First-principles data

aqueous conversion of [Sc(HO2)3(H2O)3] (distorted dodecahedral, singlet, ligand bound by 3 O and 2 OH, protonated at O and coordinated O ×2) to [Sc(HO2)3(H2O)] (pentagonal bipyramidal, singlet, ligand bound by 3 O and 3 OH, protonated at coordinated O ×3), balanced by liquid water; ligand, in any protonation state: peroxide
functional: r²SCAN-D4/SMD//B3LYP-D4 with no outer waters
remark: not checked against measurements
change in standard Gibbs free energy at 25 °C: -4.4 kJ/mol

interstitially incorporated Cu in amorphous La2O3, charge +1, mean over cells
functional: HSE06 on r²SCAN geometries
remark: not checked against measurements; a learned potential made the glass; a lower path may be missing
migration barrier over 10 Å from the lowest-energy site: 2.48 eV

W(NtBu)2(NMe2)2 adsorbed on a free monolayer of h-BN, coverage 0.74 per nm², intact
functional: r²SCAN+rVV10
deformation energy of the surface: 0.00 eV
adsorbate deformation energy: 0.01 eV
interaction energy between the distorted adsorbate and distorted surface: -0.76 eV
nonlocal dispersion contribution to the adsorption energy: -0.59 eV

SiO2(101) (α-cristobalite, single SiOH: 4.9 nm⁻²), Hf atom (in C12H30HfN3; bonded to 3 N, and to 2 O of the surface) of the adsorbed product of the step O-H* + Hf(NEt2)4 → O-Hf(NEt2)3* + HNEt2, coverage 0.61 per nm²
functional: HSE06 ΔSCF on r²SCAN+rVV10 geometries
remark: not checked against measurements; the product may have lower forms; less sure for a transition metal in a compound
core-level Hf 4f7/2 binding-energy shift (relative to Hf bonded to 4 N in gaseous Hf(NEt2)4): 0.83 eV

non-crystalline In–Ga–Zn oxide with [In]:[Ga]:[Zn] = 1:2:1, In atom (bonded to 6 O; 3.66 Å from the defect) at an O vacancy (charge 0; the missing O was bonded to 1 Ga and 3 Zn; nearest metals Zn at 1.5 Å, Zn at 1.6 Å, Zn at 1.6 Å, Ga at 2.7 Å and In at 3.5 Å)
functional: r2SCAN
remark: not checked against measurements; a learned potential made the glass; with the core hole its sign may differ
initial-state chemical shift of the In 1s binding energy from its mean in the defect-free film: -0.20 eV
initial-state contribution to the In 1s binding energy shift, referenced to the same atom with no defect present: -0.07 eV

detachment of acac from SiH3 in SiH3OC(CH3)(CHC(CH3)(O))* on Co(0001), with both fragments remaining adsorbed, acac: acetylacetonate
functional: r²SCAN+rVV10//rev-vdW-DF2
remark: not checked against measurements; a lower, chelated state may have been missed
ΔrE for separately adsorbed species: -1.95 eV

amorphous InGaZnO4 (cooled at 3 K/ps), Zn atom (bonded to 4 O; 3.77 Å from the defect) at interstitial H (charge -1; as a hydroxyl; nearest metals Ga at 2.4 Å, Zn at 2.5 Å, Zn at 2.9 Å, Zn at 2.9 Å and Ga at 3.1 Å)
functional: LAK on r²SCAN geometries
remark: such values missed their lab check; a learned potential made the glass; metals trap two of the electrons, and in HSE06 such forms are almost never as stable as charge +1
⁶⁷Zn NMR quadrupolar coupling parameter C_Q: -23.9 MHz

metathesis reaction TaCl5 + AlI3 → TaCl4I + AlClI2 in the gas phase
functional: PBE0-D3(BJ)//ωB97X-D3(BJ)
remark: not checked against measurements
enthalpy change of the reaction at 298 K: 4.7 kJ/mol

otherwise H-covered Si(001)-(2×1) with SB steps (rebonded), reaction PH2* + H* → PH* + H2(g) (elimination from an adsorbed fragment; the group's H leaves with the other site's H) at two neighbouring rebonded atoms at a step's foot (Si-PH2 and Si-H), 4.73 nm² cell
functional: RPBE//r²SCAN+rVV10
remark: not checked against measurements; the saddle may be that of another motion
reaction barrier: 2.28 eV

gallium dangling bond back-bonded to three nitrogen atoms near the interface of Al2O3 with the (0001) surface of Al0.25Ga0.75N, 0.9 Å into the Al0.25Ga0.75N from interface 1, the Ga face, (0001), of Al0.25Ga0.75N against Al2O3, total charge +1, reaction: Ga-H + H on an anion → bare Ga + H2
functional: r2SCAN
remark: one path at one site in one model; only H's modes are counted; not checked against measurements
zero-point vibrational energy (ZPVE) correction to the forward barrier height, with H: -0.089 eV
zero-point energy correction to the forward activation energy, with deuterium: -0.063 eV
zero-point energy correction to the reverse barrier for hydrogen: -0.013 eV
ΔE_ZPE,rev (D): -0.009 eV
zero-point energy correction to the reaction energy, with hydrogen: -0.076 eV
ZPE correction to ΔE_rxn with D in place of H: -0.054 eV

P42/nmc ZrO2 with 12.5 cation% Si layered plane by plane into adjacent cation planes normal to the polar phase's b-axis, stress-free, Zr28Si4O64 cell
functional: PBEsol
remark: the same calculation in r2SCAN+rVV10 missed its lab check
mean strain-clamped static permittivity, electronic plus ionic: 30.2
lowest eigenvalue of the clamped static dielectric tensor: 27.3
middle principal static relative permittivity at fixed strain: 28.7
largest principal static dielectric constant at fixed strain: 34.5

electron-induced ion-pair dissociation of gaseous W(CO)4(NH3) into NH3⁺ and W(CO)4⁻
functional: PBE0-D3(BJ)//ωB97X-D3(BJ)
remark: not checked against measurements
Eth (thermochemical, 0 K): 9.53 eV